{"formula": "AgAlSiSe4", "sg": "I-4", "xc": "MACE-MPA-0 (machine-learned potential)", "volume [Å³ per atom]": 25.5}